Simulation summary

YScIn2N4 (space group R3m, no. 160), +2% (0001) biaxial strain / PBEsol / hole effective mass mh* harmonically averaged over directions: 0.642 m0 / elastic strain energy: 11.99 meV atom⁻¹ / mean in-plane stress σ∥ (positive = tensile): 7.458 GPa
HfO2 (space group P42/nmc) / TASK (remark: doubtful) / hole effective mass mh* harmonically averaged over directions: 1.245 m0
CsCl-type SrSe / MS-B86bl / hole effective mass mh* harmonically averaged over directions: 0.381 m0
C6H18Cr2N12 (space group R-3, no. 148), +1.6% axial strain in the [1-100] direction / rVV10 (remark: doubtful) / hole effective mass mh* harmonically averaged over directions: 6.941 m0
Sn3SiS4Se4 (space group P2/m, no. 10) / HLE17 / hole effective mass mh* harmonically averaged over directions: 0.601 m0
AlAsSe (space group P21/m) / rev-vdW-DF2 / hole effective mass mh* harmonically averaged over directions: 0.668 m0 / modulus of rigidity (Hill average): 11.49 GPa / Young's modulus (Voigt–Reuss–Hill average): 29.06 GPa / νH: 0.265
C6H8As2 (space group P21/c, no. 14), at 2 GPa / rVV10 / hole effective mass mh* harmonically averaged over directions: 0.386 m0
HgTl2PbBr4 (space group C2/m, no. 12), under biaxial strain of -1.5% in the (100) plane, other dimensions fixed / MVS / hole effective mass mh* harmonically averaged over directions: 0.433 m0
Li3AcAs2 (space group P-3m1, no. 164) / MGGAC / hole effective mass mh* harmonically averaged over directions: 0.412 m0
Rb2GeClBr5 (space group I4mm), +2.4% biaxial strain in the (001) plane, other dimensions held / MGGAC (remark: doubtful) / hole effective mass mh* harmonically averaged over directions: 1.610 m0
C2H6Cl5SeTa (space group Cmc21, no. 36), at 2 GPa / rVV10 / hole effective mass mh* harmonically averaged over directions: 2.699 m0
YAgSe2 (space group R-3m, no. 166), using the ScAgSe2 cell parameters / r2SCAN / hole effective mass mh* harmonically averaged over directions: 0.288 m0
TiSnPtS6 (space group P3m1, no. 156) / LDA (remark: doubtful: the gap is so narrow that the bands may be inverted) / hole effective mass mh* harmonically averaged over directions: 1.443 m0
K2CdCl2Br2 (space group I4/mmm, no. 139) / SCAN (remark: doubtful) / hole effective mass mh* harmonically averaged over directions: 1.673 m0
CsKTeSe (space group P3m1) / WC / hole effective mass mh* harmonically averaged over directions: 1.874 m0
CdHgZn2S4 (space group Pm, no. 6) / LMBJ (remark: doubtful) / hole effective mass mh* harmonically averaged over directions: 0.621 m0
InTe (space group C2/m, no. 12) / r2SCAN / hole effective mass mh* harmonically averaged over directions: 0.344 m0; vs observed: InTe (tetragonal, I4/mcm): hole mass 0.26 m_e
C2H8N4O3 (space group P21/c, no. 14), at 1 GPa / rVV10 (remark: doubtful) / hole effective mass mh* harmonically averaged over directions: 3.638 m0
BaSrRhH5 (space group Imm2, no. 44), -2.4% axial strain in the [100] direction / EV93 (remark: doubtful) / hole effective mass mh* harmonically averaged over directions: 3.869 m0
AgLi2InF6 (space group R3, no. 146) / r2SCAN (remark: doubtful) / hole effective mass mh* harmonically averaged over directions: 6.360 m0
Zn3CdGa2N2O4 (space group P1, no. 1), +0.75% axial strain in the [100] direction / PBEsol / hole effective mass mh* harmonically averaged over directions: 0.402 m0 / elastic strain energy: 0.396 meV atom⁻¹ / applied uniaxial stress (σ > 0 for tension): 1.489 GPa
S (space group C2/c), at 2 GPa / r2SCAN+D3(BJ) / hole effective mass mh* harmonically averaged over directions: 1.466 m0
C2N2Se3 (space group Pnma), at 1 GPa / LDA / hole effective mass mh* harmonically averaged over directions: 0.841 m0
Rh2BiAsS2 (space group P21, no. 4) / r2SCAN / hole effective mass mh* harmonically averaged over directions: 0.400 m0
Sc2TaNbO8 (space group Pnc2) / r2SCAN (remark: doubtful) / hole effective mass mh* harmonically averaged over directions: 2.044 m0
Cu2ZrS3 (space group P21/m, no. 11) / r2SCAN+D3(BJ) (remark: doubtful) / hole effective mass mh* harmonically averaged over directions: 1.014 m0
C4H5N2O3P (space group P21/c, no. 14), at 1 GPa / r2SCAN (remark: doubtful) / hole effective mass mh* harmonically averaged over directions: 2.153 m0
C4H4AlI3N2 (space group P-1, no. 2), using the C4H4GaI3N2 cell parameters / HSE06+D3(BJ) (remark: doubtful) / hole effective mass mh* harmonically averaged over directions: 2.072 m0
Cu2ZnY2S5 (space group Cm, no. 8) / r2SCAN / hole effective mass mh* harmonically averaged over directions: 1.167 m0
BaCaMg4As4 (space group Cmme) / r2SCAN (remark: doubtful) / hole effective mass mh* harmonically averaged over directions: 0.445 m0
Cs3H2F (space group P-3m1, no. 164) / LDA / hole effective mass mh* harmonically averaged over directions: 1.470 m0 / median photon energy of the optical transitions: 7.676 eV
Pb7Se3Te4 (space group R-3m), +1.6% uniaxial strain along [0001] / r2SCAN / hole effective mass mh* harmonically averaged over directions: 0.136 m0 / elastic strain energy: 1.107 meV atom⁻¹ / applied uniaxial stress (σ > 0 for tension): 0.709 GPa